* polar orthorhombic (Pca21) ZrO2 with uncompensated vacancies on 3.12% of the O sites, clamped to the polar phase's (111) plane at -2% biaxial strain, in its own lowest orientation, Zr32O62 cell: r²SCAN+rVV10 (remark: not checked against measurements) shortest edge of the pseudocubic cell 5.025 Å, middle edge of the pseudocubic cell 5.027 Å, longest edge of the pseudocubic cell 5.218 Å
* anion-doped polar o-ZrO2 with 3.12% of the anion sites occupied by N and 1.56% of the O sites vacant as charge compensation, clamped to the polar phase's (111) plane at +2% biaxial strain, in its own lowest orientation, Zr32O61N2 cell: DFT (PBEsol) (remark: not checked against measurements) shortest edge of the pseudocubic cell 5.100 Å, middle edge of the pseudocubic cell 5.112 Å, longest edge of the pseudocubic cell 5.295 Å
* antipolar orthorhombic (Pbca) ZrO2 with In on 6.25% of the cation sites and compensating vacancies on 1.56% of the O sites, clamped to the polar phase's (001) plane at 0% biaxial strain, in its own lowest orientation, one quasi-random Zr30In2O63 cell: r²SCAN+rVV10 (remark: not checked against measurements) shortest edge of the pseudocubic cell 5.048 Å, middle edge of the pseudocubic cell 5.069 Å, longest edge of the pseudocubic cell 5.269 Å
* monoclinic (P21/c) HfO2 with Mg on 6.25% of the cation sites and W on 6.25% of the cation sites, stress-free, one quasi-random Hf28Mg2W2O64 cell: DFT (PBEsol) (remark: not checked against measurements) shortest edge of the pseudocubic cell 5.083 Å, middle edge of the pseudocubic cell 5.155 Å, longest edge of the pseudocubic cell 5.257 Å
* tetragonal (P42/nmc) phase of ZrO2 doped with Sc on 12.5% of cation sites, with 3.12% of the O sites vacant for charge compensation, clamped to the polar phase's (111) plane at 0% biaxial strain, in its own lowest orientation, one quasi-random Zr28Sc4O62 cell: r²SCAN+rVV10 (remark: not checked against measurements) shortest edge of the pseudocubic cell 5.077 Å, middle edge of the pseudocubic cell 5.080 Å, longest edge of the pseudocubic cell 5.167 Å
* HfO2 in the tetragonal P42/nmc phase with Se at an anion-site fraction of 1.56%, stress-free, Hf32O63Se cell: DFT (LDA) (remark: not checked against measurements; the tetragonal cell is distorted, and is tetragonal only on average) shortest edge of the pseudocubic cell 5.040 Å, middle edge of the pseudocubic cell 5.069 Å, longest edge of the pseudocubic cell 5.181 Å
* polar o-HfO2 with 6.25% of the cations replaced by Ca and 3.12% of the O sites left vacant as compensation, clamped to the polar phase's (111) plane at 0% biaxial strain, in its own lowest orientation, one quasi-random Hf30Ca2O62 cell: r²SCAN+rVV10 (remark: not checked against measurements) shortest edge of the pseudocubic cell 5.023 Å, middle edge of the pseudocubic cell 5.088 Å, longest edge of the pseudocubic cell 5.238 Å
* N-doped monoclinic Hf0.5Zr0.5O2 (P21/c) with N on 3.12% of anion sites and charge-compensating vacancies on 1.56% of O sites, clamped to the polar phase's (001) plane at -2% biaxial strain, in its own lowest orientation, one quasi-random Hf16Zr16O61N2 cell: r²SCAN+rVV10 (remark: not checked against measurements) shortest edge of the pseudocubic cell 4.941 Å, middle edge of the pseudocubic cell 5.143 Å, longest edge of the pseudocubic cell 5.366 Å
* m-ZrO2 (space group P21/c) with substitutional Sc at 6.25% of cation sites and H at 3.12% of anion sites, stress-free, one quasi-random Zr30Sc2O62H2 cell: r²SCAN+rVV10 (remark: not checked against measurements) shortest edge of the pseudocubic cell 5.137 Å, middle edge of the pseudocubic cell 5.208 Å, longest edge of the pseudocubic cell 5.303 Å
* P21/c HfO2 with 6.25% of the cations replaced by Y and 3.12% by W, stress-free, one quasi-random Hf29Y2WO64 cell: DFT (LDA) (remark: not checked against measurements) shortest edge of the pseudocubic cell 5.061 Å, middle edge of the pseudocubic cell 5.154 Å, longest edge of the pseudocubic cell 5.222 Å
* tetragonal (P42/nmc) phase of ZrO2 doped with Al on 12.5% of cation sites, with 3.12% of the O sites vacant for charge compensation, clamped to the polar phase's (001) plane at 0% biaxial strain, in its own lowest orientation, one quasi-random Zr28Al4O62 cell: DFT (r2SCAN) (remark: not checked against measurements; the tetragonal cell is distorted, and is tetragonal only on average) shortest edge of the pseudocubic cell 5.037 Å, middle edge of the pseudocubic cell 5.072 Å, longest edge of the pseudocubic cell 5.267 Å
* polar o-Hf0.5Zr0.5O2 with 12.5% of the cations replaced by La and 3.12% of the O sites left vacant as compensation, clamped to the polar phase's (001) plane at 0% biaxial strain, in its own lowest orientation, one quasi-random Hf14Zr14La4O62 cell: DFT (LDA) (remark: not checked against measurements) shortest edge of the pseudocubic cell 5.067 Å, middle edge of the pseudocubic cell 5.112 Å, longest edge of the pseudocubic cell 5.228 Å
* antipolar Pbca-HfO2 with 18.8% of the host cations replaced by europium and 4.69% of the oxygen sites left vacant to compensate, stress-free, one quasi-random Hf26Eu6O61 cell: r²SCAN+rVV10 (remark: not checked against measurements; a more distorted form of the stress-free antipolar phase is lower) shortest edge of the pseudocubic cell 5.103 Å, middle edge of the pseudocubic cell 5.141 Å, longest edge of the pseudocubic cell 5.239 Å
* antipolar orthorhombic (Pbca) ZrO2 co-doped with 6.25 cat.% Ge and 6.25 cat.% Ti, stress-free, one quasi-random Zr28Ge2Ti2O64 cell: r²SCAN+rVV10 (remark: not checked against measurements) shortest edge of the pseudocubic cell 4.996 Å, middle edge of the pseudocubic cell 5.062 Å, longest edge of the pseudocubic cell 5.215 Å
* lanthanum- and niobium-codoped HfO2, space group Pbcn (No. 60), cation-site fractions 6.25% La and 6.25% Nb, clamped to the polar phase's (001) plane at 0% biaxial strain, in its own lowest orientation, one quasi-random Hf28La2Nb2O64 cell: DFT (r2SCAN) (remark: not checked against measurements) shortest edge of the pseudocubic cell 5.070 Å, middle edge of the pseudocubic cell 5.276 Å, longest edge of the pseudocubic cell 5.656 Å
* P21/c HfO2 with 12.5% of the cations replaced by Sc and 6.25% by Mo, stress-free, one quasi-random Hf26Sc4Mo2O64 cell: DFT (r2SCAN) (remark: not checked against measurements) shortest edge of the pseudocubic cell 5.096 Å, middle edge of the pseudocubic cell 5.168 Å, longest edge of the pseudocubic cell 5.279 Å